First-principles data

1. F2 K1 N1 O1 (space group Pnma), (100) slab, top layer N, then O: r2SCAN outer atoms move out from slab middle (N) -0.08 Å
2. chalcopyrite AgInS2, vacancy on the In sublattice, in the growth environment that most promotes this defect: r2SCAN with HSE06 band edges (remark: further charges may be stable) formation energy with Fermi level at valence band top (charge -3) 5.82 eV
3. ordered Ba2.5Sr0.5Mg2 (space group P4/mmm), (100) slab, top layer 5 Ba, then SrMg4: r2SCAN work function 2.40 eV
4. layered perovskite NaLaTiO4, (102) slab, top layer Na, then O: r2SCAN outer atoms move out from slab middle (Na) -0.36 Å
5. ordered Sc0.25Ga0.75N (space group Cm), vacancy on the Sc sublattice: r2SCAN with HSE06 band edges (remark: further charges may be stable) transition level above valence band (0/-1) 1.83 eV, transition level below conduction band (0/-1) 1.56 eV, transition level above valence band (-1/-2) 2.20 eV, transition level below conduction band (-1/-2) 1.19 eV, transition level above valence band (-2/-3) 2.54 eV, transition level below conduction band (-2/-3) 0.85 eV
6. alpha′-Ga2S3 (space group Cc), neutral vacancy on the S sublattice, 4a position, fractional coordinates 0.2, 0.09, 0.63, sulfur-rich environment: r2SCAN defect formation energy 1.66 eV
7. Na1 O12 P3 Sn2 (space group R-3c), Mg-on-Na substitution: r2SCAN with HSE06 band edges transition level above valence band (+1/-1) 4.00 eV, transition level below conduction band (+1/-1) 1.36 eV
8. La2 Ni1 Rh1 Zn4 (space group Amm2), (100) slab, top layer a half layer of Zn, then LaNi: r2SCAN work function 3.47 eV
9. Sr2Mn3Sb2O2 (space group I4/mmm), (114) surface, ending in half a plane of Mn over SrSb: r2SCAN work function 3.34 eV
10. Ag4 La3 Si4 (space group Immm), (114) slab, top layer Si, then Si and LaAg: r2SCAN surface energy 1.07 J/m2
11. ordered Cu2Hg0.6Zn0.4SnS4 (space group C2), (20-1) slab, top layer S, then Zn, from the bulk band edges: HSE06 ionization energy 6.02 eV
12. LaCoC2 (space group Cc), neutral La vacancy, La-rich: r2SCAN unrelaxed formation energy 5.05 eV
13. Sr2TaN3 (space group C2/c), interstitial Sr: HSE06 (remark: further charges may be stable) transition level above valence band (+2/+1) 2.46 eV, transition level below conduction band (+2/+1) 1.06 eV, transition level above valence band (+1/0) 2.72 eV, transition level below conduction band (+1/0) 0.80 eV
14. Na1 P2 S6 Tb1 (space group P-1), (101) slab, top layer 2 S, then S, from the bulk band edges: HSE06 (remark: 4f levels left out) electron affinity 3.08 eV
15. O1 Zn1, Ga hopping between interstitial positions, +3 charge state: RPA+ on r2SCAN's orbitals (remark: In r2SCAN a form with the displaced host atom further from the guest, or the host further rearranged, lies up to 0.3 eV below the lowest compact form; this method missed its lab check) migration barrier (within the (0 0 1) plane) 1.49 eV
16. Li1 O3 Ta1 (space group R3c), Cu hopping between interstitial positions, rhombohedral, +1 charge state: r2SCAN migration barrier (within the (0 0 1) plane) 0.69 eV, upper bound on the migration barrier (in all three dimensions) 1.36 eV
17. As1 Se6 Zr2 (space group C2/m): r2SCAN+rVV10 exfoliation energy 17.4 meV/Å², exfoliation energy 71 meV/atom, exfoliation energy from a better stacking 19.4 meV/Å², layer states at Fermi level 0.33 per eV per atom, layer work function 6.08 eV
18. Hg1 O4 W1 (space group C2/c), (111) slab, top layer O, then O and O, from the bulk band edges: r2SCAN ionization energy 7.64 eV
19. monoclinic ZrO2, Mg-on-Zr substitution paired with a Nb-on-Zr substitution: HSE06 (remark: the host may rearrange around Mg_Zr–Nb_Zr(+1)) transition level above valence band (+1/-1) 1.15 eV, transition level below conduction band (+1/-1) 4.06 eV
20. Yb8Si11 (space group Imm2), (013) surface, ending in Yb over Yb and Si: r2SCAN work function 3.54 eV
21. C1b MnRhSb, (100) slab, top layer MnSb, then Rh: r2SCAN work function 4.20 eV
22. Al1 H1 Si1 Sr1 (space group P3m1), (10-10) slab, top layer Sr, then Si, from the bulk band edges: HSE06 ionization energy 2.45 eV
23. antifluorite K2Te, (111) slab, top layer K, then Te: r2SCAN+rVV10 outer atoms move out from slab middle (K) -0.05 Å
24. Ba1 Cu2 S4 Sn1 (space group P3_121), Mg-on-Cu substitution, in the growth environment that most promotes this defect: r2SCAN with HSE06 band edges formation energy with Fermi level in mid gap 0.63 eV
25. SrZr0.25Hf0.75O3 (space group I4/mcm), configurationally random alloy: HSE06 (remark: The cell didn't keep the structure that is given, since the atoms of one kind of site moved 0.34 Å together, so its values are those of a distorted form) computed band gap 5.64 eV
26. B1 F1 Se1 (space group R3m): r2SCAN+rVV10 layer thickness between outermost nuclei 2.25 Å, layer strain when freed 0.3 %, layer spacing in the crystal 5.12 Å, shortest contact between layers 3.43 Å
27. Mg1 Sn5 Te6 (space group C2/m), (10-1) slab, top layer Te, then MgSn5Te4, from the bulk band edges: r2SCAN+rVV10 ionization energy 3.99 eV
28. 3R-WSe2, neutral vacancy on the Se sublattice, 3a position, fractional coordinates 0, 0, 0.25, selenium-rich environment: r2SCAN+rVV10 defect formation energy 3.06 eV
29. Ga0.375In0.625Se (space group P-6m2), configurationally random alloy: HSE06 computed band gap 1.35 eV
30. Ge2 La1 Ru2 (space group I4/mmm): r2SCAN volume 18.8 Å³/atom
31. Al6 Ca4 O13 (space group I-43m), vacancy on the O sublattice, Wyckoff 2a (0, 0, 0), at the chemical potential limit that most favors the defect: r2SCAN with HSE06 band edges (remark: further charges may be stable) formation energy with Fermi level in mid gap -0.39 eV
32. AlAs0.631P0.369 (space group F-43m), configurationally random alloy: HSE06 computed band gap 2.11 eV